Relaxed structures from a DFT study of interstitial H near the interface of GeO2 on Ge(001)

They can include metastable forms and reference structures, such as a clean host or a free molecule. Learned potentials proposed many of the starting structures, and made any amorphous part.

A periodic cell (Ge124H7O63, charge -1), relaxed in r2SCAN:
194
Lattice="11.3532 0 0 0 11.3532 0 0.4811 -0.3806 28.5721" pbc="T T T"
O 1.307 0.857 0.028
O 5.015 4.808 0.065
H 4.343 9.323 0.056
O 5.853 0.472 0.46
O 3.142 2.799 0.794
O 8.57 8.229 0.786
H 11.144 5.425 1
Ge 7.21 1.333 1.228
Ge 2.04 7.451 1.272
Ge 9.75 9.469 1.307
Ge 1.972 1.623 1.463
Ge 4.271 4.012 1.462
Ge 10.174 4.359 1.51
Ge 3.862 9.184 1.481
Ge 7.417 7.096 1.579
Ge 0.191 8.389 2.638
Ge 8.588 11.185 2.63
Ge 0.169 2.745 2.739
Ge 2.941 5.624 2.711
Ge 3.054 11.169 2.734
Ge 5.904 2.749 2.765
Ge 5.728 8.337 2.831
Ge 8.707 5.59 2.978
Ge 10.057 1.253 4.071
Ge 1.509 9.859 4.146
Ge 4.497 1.246 4.154
Ge 1.548 4.19 4.171
Ge 10.193 7.031 4.231
Ge 7.178 9.842 4.15
Ge 7.244 4.136 4.264
Ge 4.389 6.888 4.252
Ge 3.014 2.713 5.518
Ge 8.688 2.674 5.578
Ge 2.949 8.397 5.566
Ge 8.667 8.441 5.553
Ge 0.096 11.24 5.576
Ge 5.805 5.512 5.676
Ge 0.18 5.57 5.659
Ge 5.849 11.234 5.651
Ge 1.556 1.315 6.95
Ge 7.276 1.292 7.05
Ge 10.082 4.121 7.01
Ge 7.258 6.995 6.983
Ge 4.385 9.801 7.005
Ge 10.054 9.829 7.034
Ge 4.389 4.085 7.052
Ge 1.587 6.986 7.06
Ge 0.159 2.712 8.418
Ge 8.653 5.56 8.402
Ge 5.824 8.383 8.417
Ge 11.483 8.394 8.444
Ge 2.957 11.24 8.387
Ge 5.831 2.691 8.459
Ge 2.995 5.543 8.466
Ge 8.664 11.234 8.485
Ge 4.37 1.275 9.843
Ge 7.244 4.157 9.841
Ge 1.57 9.819 9.837
Ge 10.108 1.304 9.874
Ge 1.558 4.117 9.869
Ge 4.429 6.968 9.872
Ge 10.057 6.959 9.855
Ge 7.224 9.792 9.868
Ge 8.684 2.764 11.249
Ge 11.524 -0.139 11.279
Ge 2.979 2.697 11.294
Ge 5.823 5.533 11.296
Ge 11.487 5.543 11.265
Ge 2.999 8.412 11.264
Ge 8.644 8.374 11.292
Ge 5.75 11.184 11.253
Ge 7.173 1.33 12.536
Ge 1.566 6.982 12.645
Ge 1.595 1.24 12.732
Ge 4.374 4.138 12.726
Ge 10.102 4.144 12.732
Ge 7.216 6.958 12.724
Ge 10.107 9.792 12.688
Ge 4.369 9.804 12.777
Ge 8.59 -0.065 13.897
Ge 5.788 2.644 14.063
Ge 11.544 2.674 14.111
Ge 2.942 5.598 14.119
Ge 8.676 5.584 14.132
Ge 11.567 8.369 14.131
Ge 5.765 8.341 14.176
Ge 2.958 -0.153 14.273
Ge 10.02 1.226 15.381
Ge 7.206 4.088 15.394
Ge 7.287 9.846 15.357
Ge 1.599 4.114 15.539
Ge 4.466 1.244 15.643
Ge 10.149 6.973 15.569
Ge 4.285 6.977 15.676
Ge 1.569 9.72 15.753
Ge 9.137 8.935 16.644
Ge 8.834 2.871 16.745
Ge 10.907 10.763 16.719
Ge 5.715 5.367 16.785
Ge 3.336 3.035 16.947
Ge 11.286 5.262 16.91
Ge 5.959 11.124 16.912
O 9.934 4.165 17.188
Ge 2.961 8.353 17.398
O 4.607 4.145 17.478
H 6.858 0.65 17.783
H 6.527 6.035 17.874
O 8.316 8.691 18.212
O 11.003 0.286 18.279
O 8.317 2.292 18.338
H 0.423 5.569 18.306
O 2.564 2.608 18.481
Ge 4.653 9.834 18.533
O 1.949 7.375 18.564
O 3.833 -0.095 19.241
O 10.539 7.55 19.502
O 6.949 4.354 19.644
O 1.11 9.695 19.64
O 5.356 6.515 19.729
Ge 8.278 3.237 19.818
Ge 0.87 7.975 19.831
Ge 9.102 8.564 19.769
Ge 11.19 10.883 19.836
O 5.631 9.238 19.863
Ge 2.775 3.207 20.118
O 9.85 3.963 20.063
O 3.895 4.509 20.273
O 9.703 10.11 20.351
O 1.267 3.925 20.621
Ge 5.59 4.91 20.681
Ge 6.144 7.736 20.704
O 7.914 7.93 20.839
Ge 4.017 0.38 20.911
O 0.418 0.739 20.919
O 8.03 2.138 21.148
O 3.093 1.84 21.178
O 5.685 0.703 21.32
Ge 11.039 3.91 21.333
O 1.221 7.562 21.495
O 6.307 6.136 21.888
O 3.501 10.372 21.887
Ge 6.512 2.089 22.018
O 5.647 3.581 21.967
O 10.855 5.393 22.205
O 5.59 8.358 22.399
O 10.754 2.69 22.548
Ge 11.428 1.087 22.598
Ge 0.405 6.73 22.825
Ge 4.441 9.547 23.104
O 10.306 -0.099 23.169
H 3.891 3.274 23.314
O 1.488 1.018 23.621
Ge 6.17 6.789 23.573
O 6.934 1.681 23.664
O 10.44 7.563 23.662
O 1.688 6.309 23.944
O 4.582 6.057 23.974
O 7.798 6.125 23.971
O 3.264 8.649 24.014
O 3.804 2.744 24.117
O 5.133 10.771 24.127
Ge 6.623 0.215 24.532
Ge 3.205 6.98 24.545
O 8.001 10.488 24.457
Ge 2.235 2.234 24.641
Ge 9.303 6.669 24.696
Ge 9.625 -0.248 24.781
O 1.079 3.534 24.82
O 6.139 8.089 24.835
O 10.214 5.278 25.231
H 9.652 1.044 25.573
O 10.456 9.79 25.562
Ge 11.402 4.284 26.002
O 8.763 7.646 26.069
O 6.465 0.703 26.213
O 2.614 1.515 26.177
O 3.103 6.912 26.297
Ge 7.046 7.938 26.31
O 1.692 10.083 26.511
O 10.507 2.999 26.819
Ge 11.477 9.403 26.89
O 11.734 7.677 26.984
Ge 2.617 0.07 27.114
O 6.345 6.549 27.126
O 1.067 5.06 27.21
O 6.784 9.376 27.275
Ge 1.771 6.669 27.424
O 4.206 10.757 27.381
Ge 5.944 10.913 27.412
O 8.141 4.336 27.593
Ge 9.389 3.227 28.168
Ge 6.938 5.41 28.318
O 10.759 9.922 28.406
O 8.639 1.649 28.47

A periodic cell (Ge124H7O63, charge -1), relaxed in r2SCAN:
194
Lattice="11.3532 0 0 0 11.3532 0 0.4811 -0.3806 28.5721" pbc="T T T"
O 5.017 4.817 0.108
H 4.356 9.275 0.058
O 5.799 0.558 0.574
O 3.168 2.818 0.819
O 8.583 8.223 0.784
H 11.15 5.415 1.013
Ge 7.218 1.361 1.309
Ge 2.038 7.43 1.286
Ge 9.767 9.467 1.315
Ge 1.977 1.643 1.448
Ge 4.287 4.019 1.516
Ge 10.191 4.347 1.533
Ge 3.87 9.164 1.485
Ge 7.459 7.107 1.662
Ge 2.95 5.626 2.749
Ge 0.201 8.389 2.657
Ge 3.061 11.171 2.709
Ge 8.609 11.185 2.651
Ge 0.189 2.741 2.763
Ge 5.923 2.779 2.831
Ge 5.74 8.351 2.858
Ge 8.75 5.586 3.025
Ge 10.076 1.256 4.094
Ge 4.497 1.249 4.163
Ge 1.559 4.191 4.2
Ge 1.528 9.872 4.151
Ge 7.192 9.855 4.173
Ge 7.268 4.161 4.317
Ge 4.401 6.903 4.278
Ge 10.224 7.036 4.267
Ge 3.031 2.72 5.54
Ge 8.716 2.685 5.607
Ge 2.966 8.416 5.585
Ge 8.684 8.451 5.567
Ge 0.118 11.247 5.595
Ge 5.82 5.54 5.712
Ge 0.207 5.576 5.692
Ge 5.861 11.251 5.666
Ge 1.573 1.33 6.972
Ge 10.106 4.136 7.043
Ge 7.277 7.023 7.013
Ge 4.404 9.818 7.023
Ge 10.07 9.835 7.047
Ge 7.295 1.305 7.065
Ge 4.407 4.101 7.071
Ge 1.613 6.998 7.081
Ge 2.982 -0.094 8.403
Ge 0.188 2.727 8.448
Ge 8.671 5.584 8.422
Ge 5.846 8.413 8.447
Ge 8.688 -0.106 8.498
Ge 5.863 2.718 8.469
Ge 3.016 5.558 8.489
Ge 0.143 8.398 8.454
Ge 4.409 1.3 9.844
Ge 1.592 9.821 9.831
Ge 10.123 1.32 9.888
Ge 1.577 4.146 9.899
Ge 7.292 4.159 9.859
Ge 4.461 6.98 9.889
Ge 10.096 6.956 9.881
Ge 7.246 9.823 9.9
Ge 0.202 -0.13 11.264
Ge 5.784 -0.109 11.285
Ge 3.022 2.718 11.292
Ge 8.783 2.84 11.283
Ge 5.863 5.54 11.303
Ge 11.446 5.492 11.322
Ge 3.021 8.433 11.265
Ge 8.671 8.383 11.301
Ge 7.226 1.421 12.54
Ge 1.569 6.987 12.608
Ge 1.611 1.275 12.703
Ge 4.406 4.162 12.74
Ge 7.175 7.033 12.724
Ge 10.12 9.829 12.678
Ge 4.345 9.883 12.766
Ge 9.934 4.329 12.908
Ge 8.63 0.002 13.889
Ge 11.524 2.748 13.961
Ge 5.835 2.706 14.118
Ge 2.943 5.61 14.095
Ge 0.238 8.399 14.094
Ge 5.736 8.433 14.141
Ge 2.962 -0.082 14.263
Ge 8.222 6.062 14.692
Ge 10.126 1.283 15.332
Ge 7.34 9.875 15.306
Ge 1.594 4.071 15.453
Ge 7.179 4.081 15.628
Ge 4.285 7.011 15.613
H 7.322 6.995 15.634
Ge 10.258 7.03 15.613
Ge 4.508 1.267 15.657
Ge 1.555 9.79 15.711
Ge 9.216 9.007 16.592
Ge 10.912 10.823 16.728
Ge 8.966 2.874 16.755
Ge 3.279 3.025 16.924
Ge 11.363 5.245 16.877
Ge 5.58 5.407 16.928
Ge 6.029 11.123 16.893
O 10.006 4.185 17.3
Ge 2.946 8.389 17.256
O 4.334 4.302 17.581
H 6.879 0.625 17.83
H 0.607 5.578 18.228
O 6.304 6.388 18.241
O 8.393 8.855 18.179
O 8.501 2.134 18.314
O 10.886 0.229 18.357
O 2.47 2.454 18.407
Ge 4.699 9.704 18.371
O 2.077 7.434 18.567
O 3.956 11.073 19.234
O 10.661 7.504 19.359
O 6.74 3.861 19.557
Ge 9.183 8.425 19.669
O 5.478 8.733 19.66
O 1.112 9.741 19.705
Ge 8.263 2.992 19.803
Ge 6.337 7.214 19.776
Ge 0.951 8.003 19.791
Ge 11.092 10.814 19.9
Ge 2.615 2.952 20.071
O 9.645 3.982 20.182
O 3.858 4.149 20.331
O 1.147 3.764 20.533
O 7.948 7.49 20.459
O 9.713 9.886 20.495
Ge 5.527 4.387 20.729
Ge 3.98 0.209 20.893
O 11.514 0.738 20.98
O 5.68 6.109 20.994
O 2.885 1.547 21.074
O 8.06 1.875 21.134
O 5.613 0.658 21.336
Ge 10.957 3.88 21.327
O 1.252 7.561 21.462
O 3.5 10.214 21.887
Ge 6.595 1.88 22.094
O 10.866 5.414 22.114
O 5.909 3.491 22.188
O 10.676 2.738 22.614
O 5.691 8.404 22.573
Ge 11.231 1.086 22.664
Ge 0.425 6.724 22.768
O 10.051 -0.029 23.249
Ge 4.423 9.487 23.168
O 3.41 2.817 23.604
O 10.454 7.565 23.606
O 1.276 0.967 23.711
O 7.014 1.489 23.728
O 7.713 6.412 23.698
Ge 6.119 7.16 23.76
O 1.702 6.248 23.874
H 3.926 3.536 23.99
O 4.672 6.128 23.951
O 3.228 8.616 24.099
O 5.027 10.81 24.145
Ge 3.186 6.926 24.539
Ge 6.568 0.076 24.641
Ge 2.106 2.228 24.596
Ge 9.248 6.725 24.596
O 7.926 10.324 24.633
Ge 9.523 -0.298 24.9
O 1.009 3.553 24.883
O 10.05 5.248 25.1
O 6.029 8.213 25.173
O 10.488 9.771 25.559
H 9.494 0.955 25.75
O 2.811 1.519 26.03
Ge 11.246 4.311 25.975
O 8.743 7.625 26.024
O 6.421 0.667 26.283
O 3.091 6.691 26.271
Ge 7.098 8.002 26.525
O 1.707 10.188 26.472
O 10.388 3.004 26.782
O 0.468 7.724 26.899
Ge 11.537 9.441 26.889
Ge 2.661 0.149 27.085
O 0.86 5.104 27.21
O 6.402 6.597 27.284
Ge 1.747 6.624 27.426
O 6.917 9.448 27.494
O 4.202 10.761 27.462
Ge 5.943 10.928 27.551
O 8.131 4.349 27.65
Ge 9.368 3.22 28.209
Ge 6.96 5.404 28.446
O 10.817 9.912 28.416
O 1.783 0.644 28.512
O 8.608 1.647 28.505

A periodic cell (Ge124H7O63, charge +1), relaxed in r2SCAN:
194
Lattice="11.3532 0 0 0 11.3532 0 0.4811 -0.3806 28.5721" pbc="T T T"
O 5.009 4.837 0.109
H 4.345 9.31 0.059
O 5.773 0.608 0.564
O 3.163 2.836 0.821
O 8.577 8.236 0.787
H 11.145 5.436 1.018
Ge 7.204 1.381 1.308
Ge 2.031 7.447 1.292
Ge 9.76 9.481 1.312
Ge 1.974 1.659 1.443
Ge 4.282 4.037 1.513
Ge 10.183 4.368 1.533
Ge 3.865 9.182 1.487
Ge 7.454 7.12 1.664
Ge 8.599 11.198 2.644
Ge 2.945 5.642 2.748
Ge 0.194 8.406 2.661
Ge 3.055 11.188 2.711
Ge 0.183 2.757 2.757
Ge 5.916 2.798 2.835
Ge 5.736 8.365 2.859
Ge 8.746 5.604 3.031
Ge 10.072 1.268 4.085
Ge 4.493 1.263 4.164
Ge 1.556 4.204 4.196
Ge 1.526 9.886 4.154
Ge 7.191 9.867 4.173
Ge 7.263 4.176 4.321
Ge 4.399 6.916 4.276
Ge 10.221 7.053 4.272
Ge 3.025 2.732 5.538
Ge 8.715 2.694 5.602
Ge 2.965 8.427 5.584
Ge 8.681 8.465 5.574
Ge 0.114 11.262 5.592
Ge 0.207 5.588 5.69
Ge 5.815 5.555 5.713
Ge 5.859 11.262 5.664
Ge 1.574 1.337 6.972
Ge 10.11 4.14 7.035
Ge 7.275 7.033 7.015
Ge 4.408 9.825 7.021
Ge 10.073 9.852 7.049
Ge 7.296 1.315 7.062
Ge 4.4 4.112 7.071
Ge 1.614 7.009 7.08
Ge 2.985 -0.088 8.398
Ge 0.188 2.734 8.448
Ge 8.675 5.584 8.41
Ge 8.685 -0.096 8.502
Ge 5.86 2.724 8.46
Ge 3.013 5.568 8.494
Ge 0.151 8.415 8.452
Ge 5.847 8.423 8.45
Ge 4.41 1.307 9.835
Ge 7.277 4.18 9.847
Ge 1.598 9.837 9.834
Ge 10.136 1.32 9.894
Ge 1.581 4.138 9.907
Ge 4.459 6.988 9.89
Ge 10.079 6.978 9.859
Ge 7.25 9.835 9.906
Ge 0.208 -0.129 11.283
Ge 5.788 -0.092 11.283
Ge 3.039 2.713 11.3
Ge 8.712 2.791 11.262
Ge 5.865 5.552 11.304
Ge 11.485 5.565 11.29
Ge 3.026 8.441 11.261
Ge 8.676 8.389 11.302
Ge 7.217 1.405 12.604
Ge 1.581 7.01 12.628
Ge 1.646 1.256 12.714
Ge 4.43 4.158 12.738
Ge 7.233 6.988 12.736
Ge 10.138 9.805 12.687
Ge 4.385 9.868 12.75
Ge 10.094 4.16 12.776
Ge 8.647 -0.038 13.904
Ge 0.26 2.692 14.084
Ge 2.96 5.604 14.059
Ge 0.239 8.375 14.134
Ge 5.791 8.426 14.116
Ge 5.823 2.709 14.179
Ge 8.675 5.639 14.201
Ge 2.989 -0.132 14.287
Ge 7.349 9.851 15.334
Ge 10.2 1.146 15.351
Ge 1.678 4.113 15.506
Ge 4.295 7.033 15.525
Ge 7.389 4.028 15.572
Ge 10.218 6.942 15.593
Ge 4.534 1.218 15.681
Ge 1.617 9.698 15.75
H 5.366 6.041 16.009
Ge 9.187 8.904 16.603
Ge 9.112 2.782 16.734
Ge 10.955 10.681 16.759
Ge 3.363 2.992 16.94
Ge 11.401 5.236 16.913
Ge 6.05 11.092 16.93
Ge 3.016 8.298 17.314
O 10.153 4.051 17.364
O 4.487 4.243 17.593
Ge 6.156 4.798 17.632
H 6.907 0.587 17.864
O 8.406 8.738 18.206
O 8.401 2.195 18.271
H 0.621 5.619 18.256
O 6.227 6.45 18.278
O 10.805 0.141 18.352
O 2.51 2.438 18.395
Ge 4.712 9.694 18.406
O 2.13 7.382 18.628
O 3.899 11.049 19.222
O 6.628 3.974 19.423
O 10.699 7.457 19.38
Ge 9.219 8.362 19.706
O 5.545 8.786 19.706
O 1.11 9.715 19.671
Ge 8.236 3.046 19.759
Ge 0.983 7.977 19.828
Ge 6.36 7.257 19.851
Ge 11.084 10.771 19.913
Ge 2.538 2.937 20.062
O 9.531 4.101 20.2
O 3.745 4.194 20.325
O 1.024 3.713 20.401
O 7.981 7.436 20.513
O 9.719 9.832 20.521
Ge 5.389 4.443 20.759
Ge 3.924 0.198 20.882
O 11.507 0.718 20.957
O 7.963 1.925 21.043
O 5.631 6.139 21.013
O 2.854 1.561 21.078
O 5.564 0.691 21.249
Ge 10.9 3.915 21.305
O 1.273 7.585 21.505
O 3.482 10.197 21.873
Ge 6.538 1.869 22.062
O 5.91 3.513 22.115
O 10.897 5.441 22.087
O 10.597 2.731 22.537
Ge 11.223 1.101 22.64
O 5.688 8.404 22.583
Ge 0.434 6.739 22.807
O 10.055 -0.013 23.239
Ge 4.415 9.49 23.167
O 1.296 1.015 23.642
O 3.403 2.891 23.623
O 10.448 7.575 23.613
O 6.991 1.503 23.679
O 7.709 6.438 23.719
Ge 6.121 7.189 23.804
O 1.71 6.249 23.902
O 4.679 6.148 23.979
H 3.928 3.562 24.077
O 3.225 8.629 24.108
O 5.027 10.85 24.081
Ge 6.563 0.091 24.625
Ge 2.091 2.256 24.587
Ge 9.243 6.748 24.622
Ge 3.189 6.943 24.569
O 7.927 10.351 24.605
O 0.942 3.541 24.847
Ge 9.525 -0.281 24.895
O 10.049 5.268 25.098
O 6.032 8.264 25.194
O 10.479 9.781 25.553
H 9.497 0.977 25.737
O 2.789 1.533 26.013
Ge 11.234 4.323 25.98
O 8.74 7.654 26.044
O 6.411 0.692 26.258
O 3.098 6.72 26.298
O 1.694 10.206 26.46
Ge 7.099 8.039 26.552
O 10.376 3.021 26.79
O 0.461 7.732 26.892
Ge 11.529 9.451 26.885
Ge 2.651 0.163 27.075
O 0.877 5.105 27.196
O 6.393 6.631 27.297
Ge 1.737 6.637 27.434
O 4.199 10.779 27.43
O 6.925 9.494 27.506
Ge 5.935 10.965 27.542
O 8.124 4.375 27.649
Ge 9.354 3.241 28.213
Ge 6.951 5.425 28.447
O 10.815 9.921 28.415
O 1.783 0.655 28.509
O 8.598 1.668 28.512

A periodic cell (Ge124H7O63, charge +1), relaxed in r2SCAN:
194
Lattice="11.3532 0 0 0 11.3532 0 0.4811 -0.3806 28.5721" pbc="T T T"
O 5.004 4.824 0.108
H 4.353 9.264 0.058
O 5.787 0.554 0.601
O 3.156 2.823 0.821
O 8.573 8.228 0.784
H 11.144 5.425 1.018
Ge 7.21 1.365 1.313
Ge 2.028 7.431 1.28
Ge 9.758 9.471 1.304
Ge 1.963 1.648 1.435
Ge 4.276 4.024 1.509
Ge 10.178 4.356 1.522
Ge 3.86 9.162 1.482
Ge 7.447 7.108 1.649
Ge 0.191 8.394 2.647
Ge 8.603 11.187 2.645
Ge 2.94 5.632 2.742
Ge 3.05 11.176 2.695
Ge 0.175 2.749 2.75
Ge 5.911 2.786 2.826
Ge 5.733 8.352 2.852
Ge 8.74 5.595 3.016
Ge 10.066 1.263 4.081
Ge 1.518 9.88 4.138
Ge 4.482 1.254 4.15
Ge 1.545 4.198 4.187
Ge 7.182 9.86 4.164
Ge 7.256 4.171 4.304
Ge 4.392 6.907 4.27
Ge 10.212 7.047 4.258
Ge 3.014 2.725 5.525
Ge 8.702 2.693 5.588
Ge 2.956 8.424 5.568
Ge 8.674 8.46 5.561
Ge 0.11 11.257 5.579
Ge 5.811 5.545 5.701
Ge 0.196 5.586 5.679
Ge 5.847 11.255 5.651
Ge 1.561 1.334 6.961
Ge 7.279 1.317 7.044
Ge 10.092 4.142 7.02
Ge 7.265 7.03 7
Ge 4.392 9.823 7.009
Ge 10.064 9.852 7.033
Ge 4.392 4.104 7.052
Ge 1.605 7.01 7.064
Ge 2.969 -0.09 8.389
Ge 0.169 2.737 8.426
Ge 8.66 5.587 8.401
Ge 0.144 8.42 8.435
Ge 5.833 8.419 8.43
Ge 8.674 -0.087 8.476
Ge 5.836 2.712 8.452
Ge 3.015 5.571 8.467
Ge 4.383 1.301 9.84
Ge 7.245 4.185 9.826
Ge 10.069 6.989 9.841
Ge 1.581 9.84 9.829
Ge 10.114 1.331 9.876
Ge 1.579 4.145 9.863
Ge 4.445 6.994 9.88
Ge 7.228 9.848 9.867
Ge 8.672 2.797 11.233
Ge 11.512 5.586 11.245
Ge 5.763 -0.116 11.271
Ge 11.541 -0.113 11.265
Ge 2.999 2.724 11.286
Ge 5.836 5.545 11.299
Ge 3.013 8.442 11.258
Ge 8.666 8.428 11.261
Ge 7.183 1.393 12.569
Ge 1.581 7.018 12.639
Ge 1.614 1.264 12.712
Ge 10.135 4.149 12.686
Ge 4.37 4.171 12.736
Ge 7.217 7.025 12.684
Ge 10.117 9.833 12.672
Ge 4.375 9.84 12.769
Ge 8.609 -0.024 13.886
Ge 8.921 5.843 13.989
Ge 5.736 2.659 14.104
Ge 11.56 2.695 14.077
Ge 2.924 5.606 14.117
Ge 0.247 8.435 14.11
Ge 5.779 8.383 14.158
Ge 2.966 -0.12 14.27
H 7.909 4.888 14.929
Ge 7.301 9.885 15.321
Ge 10.081 1.234 15.358
Ge 1.572 4.112 15.526
Ge 4.258 7.035 15.616
Ge 10.26 7.052 15.637
Ge 4.455 1.245 15.691
Ge 1.563 9.784 15.74
Ge 6.977 3.85 15.82
Ge 9.152 8.997 16.595
Ge 10.908 10.779 16.745
Ge 8.93 2.777 16.829
Ge 11.286 5.238 16.937
Ge 5.995 11.12 16.919
Ge 3.25 3.019 16.965
Ge 5.53 5.465 16.957
O 9.793 4.285 17.095
Ge 2.937 8.392 17.303
O 4.333 4.301 17.575
H 6.872 0.629 17.827
O 6.311 6.436 18.218
O 8.377 8.835 18.19
O 10.848 0.186 18.357
O 8.545 2.088 18.407
O 2.455 2.452 18.438
H 0.412 5.473 18.351
Ge 4.689 9.713 18.425
O 2.038 7.392 18.54
O 3.97 -0.254 19.26
O 10.655 7.497 19.319
O 6.799 3.893 19.578
Ge 9.186 8.409 19.681
O 5.495 8.744 19.681
O 1.11 9.718 19.659
Ge 6.342 7.218 19.795
Ge 0.939 7.982 19.795
Ge 8.3 3.004 19.874
Ge 11.098 10.794 19.914
Ge 2.632 2.946 20.112
O 9.732 3.958 20.132
O 3.915 4.107 20.288
O 7.957 7.465 20.462
O 9.721 9.862 20.505
O 1.194 3.808 20.558
Ge 5.557 4.383 20.748
Ge 4.003 0.225 20.933
O 11.524 0.726 20.975
O 5.655 6.112 20.974
O 2.874 1.536 21.104
O 8.093 1.918 21.218
O 5.635 0.722 21.314
Ge 10.995 3.893 21.344
O 1.235 7.569 21.464
O 3.539 10.202 21.883
Ge 6.608 1.903 22.15
O 10.862 5.434 22.103
O 5.935 3.523 22.22
O 10.702 2.736 22.606
O 5.706 8.389 22.584
Ge 11.248 1.08 22.668
Ge 0.423 6.73 22.79
O 10.058 -0.026 23.244
Ge 4.444 9.477 23.184
O 3.418 2.83 23.61
O 10.454 7.571 23.62
O 1.3 0.962 23.7
O 7.721 6.411 23.719
O 7.007 1.506 23.778
Ge 6.131 7.161 23.792
O 1.715 6.246 23.87
H 3.94 3.533 24.018
O 4.684 6.129 23.974
O 3.236 8.616 24.102
O 5.041 10.822 24.13
Ge 3.194 6.927 24.549
Ge 2.117 2.223 24.599
Ge 9.254 6.728 24.62
O 7.936 10.332 24.64
Ge 6.573 0.074 24.671
Ge 9.535 -0.293 24.901
O 1.006 3.537 24.886
O 10.071 5.252 25.1
O 6.041 8.237 25.186
O 10.497 9.769 25.551
H 9.516 0.962 25.746
O 2.825 1.503 26.024
Ge 11.251 4.302 25.982
O 8.749 7.627 26.049
O 6.416 0.658 26.311
O 3.087 6.7 26.281
Ge 7.104 8.011 26.543
O 1.714 10.168 26.484
O 10.383 3 26.786
O 11.804 7.716 26.916
Ge 11.534 9.436 26.888
Ge 2.659 0.14 27.085
O 0.868 5.092 27.217
O 6.391 6.6 27.28
Ge 1.737 6.62 27.424
O 6.916 9.446 27.526
O 4.194 10.757 27.493
O 8.119 4.348 27.645
Ge 5.935 10.921 27.577
Ge 9.355 3.219 28.203
Ge 6.948 5.404 28.434
O 10.809 9.917 28.413
O 1.769 0.649 28.504
O 8.6 1.648 28.513
